Q: What does transition-state theory on PBE0-D3(BJ) give for the gas-phase reaction AlCl2(NMe2) → AlHCl2 + MeN=CH2 (remark: not checked against measurements; the saddle lies below the separated products)?
A: The lg(k∞/s⁻¹) at T = 200 °C is -4.4, the lg(k∞/s⁻¹) at T = 300 °C is -1.2 and the lg(k∞/s⁻¹) at T = 400 °C is 1.0.

Task: estimate the r2SCAN+rVV10 result for the reaction La-O + H2O → La-OH + H-O of one molecule with one La-O bond in LaAlO₃ glass (at one 2.5 Å bond picked as typical, with the attacked La bonded to 8 O, and the leaving O to 1 Al and 3 La at angles of 92°, 98° and 104° to the bond, with the molecule beside it, before it reacts) (remark: a learned potential made the glass; other bonds change too).
Answer: Bader charge on the attacked La atom 2.15 e, Bader charge on the leaving O atom -1.51 e, net Bader charge on the reacting molecule's O -1.35 e and Bader charge on the transferred H atom 0.63 e

Task: estimate the a collision-limit estimate on ωB97M-V//PBE0-D3(BJ) result for the gas-phase reaction Sn(allyl)Me3 → SnMe3 + allyl (remark: not checked against measurements).
Answer: log₁₀ of the upper-bound high-pressure-limit rate coefficient in s⁻¹ at 200 °C -6.8, log₁₀ of the upper-bound high-pressure-limit rate coefficient in s⁻¹ at 300 °C -2.4 and log₁₀ of the upper-bound high-pressure-limit rate coefficient in s⁻¹ at 400 °C 0.7

Q: What does r2SCAN-D4//ωB97X-D3(BJ) give for the gas-phase abstraction Rh(acac)3 + OH → Rh(CH3C(O)CHC(CH2)O)(acac)2 + H2O (acac: acetylacetonate) (remark: the same calculation in ωB97M-V missed its lab check on transition metals' reaction enthalpies)?
A: The enthalpy change of the reaction at 298 K is -107.2 kJ mol⁻¹.

Task: estimate the r2SCAN result for Si on the O site in ferroelectric lithium tantalate (R3c).
Answer: Q_Bader(Si), q = +6 3.31 e, Q_Bader(Si), q = +4 2.38 e, Q_Bader(Si), q = +2 1.27 e, Q_Bader(Si), q = 0 0.25 e and Q_Bader(Si), q = -2 -1.09 e

Q: What does ωB97M-V//r2SCAN+rVV10 give for the reaction [C6H5S]* + Mo(CO)6 → [C6H5S]Mo(CO)5* + CO at a full inhibitor layer of benzenethiol (bound by PhSH + NH2* → C6H5S* + NH3; 3.4 per nm²) on amorphous Si₃N₄ with 4.3 NH₂ and 4.3 NH per 100 Å² of surface (1.16 nm² cell) (remark: not checked against measurements; an unconfirmed saddle; its edge-sharing tetrahedra may be unusually reactive; one patch of a glass that a learned potential made; the slab has a lower form)?
A: The ΔE_TS (vs. separated reactants) is 2.21 eV and the barrier height measured from the adsorbed state is 2.76 eV.

Task: estimate the ωB97M-V/SMD//B3LYP-D4 with no outer waters result for [SnCl₂(OH)₃(H₂O)]− in water (octahedral, singlet).
Answer: HOMO eigenvalue -10.151 eV, lowest virtual orbital energy ε_L (possibly a diffuse state) 0.227 eV, implicit solvation energy -288.7 kJ mol⁻¹ and dipole moment (origin at the center of mass) 8.08 D

Task: estimate the HISS + transition-state theory with a kT/h prefactor result for V_O defect in the interface region of a-Al₂O₃ on a-InGaZn₄O₇ (2.2 Å into the amorphous InGaZn4O7 from interface 1, total charge +2, reaction: H in the O vacancy + H on a nearby anion → the vacancy + H2) (remark: one path at one site in one model; the reactants have a lower arrangement; not checked against measurements).
Answer: base-10 logarithm of the zero-point-corrected forward rate in s⁻¹ at 125 °C -3.6 and base-10 logarithm of the zero-point-corrected forward rate in s⁻¹ at 400 °C 3.4

Task: estimate the ωB97M-V//ωB97X-D3(BJ) result for gaseous TiF4(NH3) (name: amminetetrafluorotitanium).
Answer: titanium 3d content of the orbital containing the added electron in the relaxed negative ion 75 %, fluorine 2p content of the orbital containing the added electron in the relaxed negative ion 13 %, excess-electron orbital weight outside the occupied free-atom shells (relaxed anion) 10 % and √⟨r²⟩ of the excess-electron orbital at the anion's equilibrium structure 1.1 Å

Task: estimate the rev-vdW-DF2 result for cleavage of hydrogen from surface-bound NbH₂, with NbH and H both staying adsorbed, on NbSi₂(101̄2) terminated by silicon (remark: the surface itself rearranges).
Answer: TS Nb···H distance (bond cleavage) 2.74 Å, magnitude of the TS imaginary frequency with the slab atoms held fixed 442 1/cm, total net Bader charge of the adsorbed species in the TS geometry -0.29 e and zero-point vibrational energy correction to the forward reaction barrier -0.05 eV

Q: What does HSE06 on r2SCAN geometries give for an In atom (bonded to 6 O; 2.25 Å from the defect) at an O vacancy holding one H (charge +1; as H on metal; the missing O was bonded to 1 In and 2 Ga; nearest metals Ga at 1.7 Å, Ga at 1.9 Å, In at 2.2 Å, Ga at 3.4 Å and In at 3.4 Å) in amorphous mixed oxide of indium, gallium and zinc in the atomic proportions 1:4:1 (remark: such values missed their lab check, which had only other elements; a learned potential made the glass; the sign means little, as η is near 1)?
A: The quadrupole coupling constant C_Q of ¹¹⁵In is -182 MHz.

Task: estimate the optB88-vdW//rev-vdW-DF2 result for the reaction Mo((CH3)3CN)2(N(CH3)2)2* → Mo(CH3C(CH2)(CH3)N)((CH3)3CN)(N(CH3)2)2* + H* on Mo(110) (remark: the same calculation in rev-vdW-DF2 missed its lab check).
Answer: transition-state energy relative to the adsorbed reactant 0.86 eV and apparent activation barrier, referenced to the gas-phase reactant -3.82 eV

Q: What does r2SCAN on r2SCAN+rVV10 geometries give for a Ru atom (bonded to 10 C) of intact adsorbed RuCp2 on clean RuAl(110) (coverage 1.00 per nm²) (remark: at best metastable, as a reacted form is lower)?
A: The ground-state Bader charge of Ru is 0.62 e.

Q: What does r2SCAN+rVV10 give for the reaction HCl(g) → Cl(surface) + 1/2 H2(g) on TaN(100) slab (cubic polymorph), initially bare, with Cl surface coverage of 20.8 atoms per square nanometre (0.77 nm² cell) (remark: not checked against measurements; a rebuilt layer, which a real surface needn't reach; r2SCAN+rVV10's magnetism here may be an artefact; the slab may be too thin; the starting surface has a lower form)?
A: The mean reaction energy between zero coverage and this coverage is -1.36 eV.

Q: What does r2SCAN give for an O atom (bonded to 1 Ga and 3 Zn; 3.40 Å from the defect) at an O vacancy holding one H (charge -1; as H on metal; the missing O was bonded to 3 In; nearest metals In at 1.4 Å, In at 2.1 Å, In at 2.3 Å, Zn at 2.9 Å and Zn at 3.3 Å) in amorphous In-Ga-Zn oxide (In:Ga:Zn = 4:2:3) (remark: not checked against measurements; a learned potential made the glass; it may ionize in a larger cell; metals trap two of the electrons, and in HSE06 such forms are almost never as stable as charge +1; without the cell's charged background, about 0.2 eV higher per unit of positive charge; with the core hole its sign may differ)?
A: The O 1s XPS binding energy shift (initial-state approximation) referenced to the mean of all O sites in the defect-free film is -0.02 eV and the O 1s BE shift (initial state only, same atom, defective minus pristine) is -0.02 eV.

Task: estimate the r2SCAN+rVV10 result for the reaction Si-CH3 + H2O → Si-OH + CH4 of one molecule with one Si-CH3 bond in organosilicate glass (SiCOH) with CH3/Si = 1 (Si₂₂C₂₂O₃₃H₆₆ model) (at one 1.84 Å bond picked as typical, with the attacked Si bonded to 3 O and 1 C, and the leaving C to 3 H and 1 Si at angles of 111°, 111° and 111° to the bond, in the product) (remark: the glass is a bond-switching model).
Answer: distance between the attacked Si and the O of the molecule 1.63 Å

Q: What does harmonic transition-state theory on rev-vdW-DF2 give for the reaction OH* → H* + O* on Si-terminated tetragonal MoSi2(112) precovered with 14.5 O per nm² (1.24 nm² cell) (remark: this method missed its lab check on clean surfaces' barriers; the surface itself rearranges; the layer has a lower arrangement that the search missed; counts from the reactant's rearranged layer; the top may be too high, as its layer is in a higher form than the reactant's; may include a further rebuilding of the surface)?
A: The log10(k_rev/s⁻¹) at 300 °C, per site at unit coverages is 0.5.

Q: What does PBEsol on rescaled r2SCAN geometries give for the Mn_Cu-N_i pair in copper (Fm3̄m) (108-site supercell) (remark: not checked against measurements; only an order of magnitude, with no vibrational entropy)?
A: The log₁₀ K_eq for the pairing reaction X + Y ⇌ XY at 100 °C (dilute limit, concentrations normalized per host atom) is 11.6 and the log₁₀ K_eq for the pairing reaction X + Y ⇌ XY at 400 °C (dilute limit, concentrations normalized per host atom) is 6.8.

Q: What does r2SCAN + a Boltzmann size-effect model give for dinickel boride (I4/mcm) (averaged over orientations, single crystal with fully diffuse surfaces) (remark: not checked against measurements; its bulk resistivity comes from a calculation that missed its lab check)?
A: The film resistivity ρ at t = 5 nm, T = 295 K is 16.8 uOhm cm, the film resistivity ρ at t = 10 nm, T = 295 K is 12.6 uOhm cm, the film resistivity ρ at t = 20 nm, T = 295 K is 10.4 uOhm cm and the film resistivity ρ at t = 50 nm, T = 295 K is 9.09 uOhm cm.

Task: estimate the r2SCAN result for a complex of the H interstitial and Mg on the B site in h-boron nitride (P6₃/mmc) (at the measured lattice, charge 0, Cs symmetry, atom: the defect's H, with 1 N and 1 Mg as neighbours).
Answer: largest principal self-force constant with all other atoms frozen 39.1 eV/Å², intermediate principal value of the onsite force-constant tensor Φ_ii (all other atoms clamped) 4.80 eV/Å², on-site force constant along the softest direction (all other atoms fixed) 4.07 eV/Å² and harmonic zero-point energy difference (H minus D) 96 meV

Task: estimate the rev-vdW-DF2 result for CH₃CH₂O* → CH₃CHO* + H* on Ir(111).
Answer: TS C···H distance (bond cleavage) 1.52 Å, magnitude of the TS imaginary frequency with the slab atoms held fixed 547 1/cm, total net Bader charge of the adsorbed species in the TS geometry -0.19 e and zero-point vibrational energy correction to the forward reaction barrier -0.17 eV

Task: estimate the ωB97M-V//r2SCAN+rVV10 result for Mo(CO)6 adsorbed on a full inhibitor layer of trimethoxy(phenyl)silane (bound by SiPh(OMe)3 + H* → SiC8H11O2* + CH4O; 2.1 per nm²) on a-SiO₂ (4.1 OH/nm²) (1.45 nm² cell) (remark: not checked against measurements; one patch of a glass that a learned potential made; the slab has a lower form).
Answer: adsorption energy for molecular (undissociated) adsorption, negative if favourable -0.66 eV

Q: What does ωB97M-V//ωB97X-D3(BJ) give for the gas-phase dissociative electron attachment e⁻ + TeO2F2 → TeOF2⁻ + O (remark: not checked against measurements; unsure, as CCSD(T) disagrees)?
A: The thermodynamic threshold energy at 0 K is -0.38 eV.

Task: estimate the PBE0-D3(BJ) result for the gas-phase reaction SnMe(NMe2)3 → SnHMe(NMe2)2 + MeN=CH2 (remark: not checked against measurements).
Answer: Δ‡H at 298 K (one step) 230.5 kJ mol⁻¹ and entropy change from reactants to transition state at 298 K and 1 bar, one step -10 J/(mol K)